Simulation summary

Q: What does r2SCAN+rVV10 give for Hf2Zr3Ge2Sb2 (space group No. 63)?
A: The pressure coefficient of the highest zone-center phonon frequency is 3.29 cm⁻¹ per GPa, the mode Grüneisen parameter of the highest-frequency zone-center phonon is 1.48, the pressure-induced shift rate of the highest-frequency Raman peak is 2.97 cm⁻¹ per GPa, the γ_min for Γ-point modes with ω > 50 cm⁻¹ is 0.97, the bulk modulus K under hydrostatic loading is 130 GPa and the highest Γ-point phonon frequency without LO–TO splitting is 288 1/cm.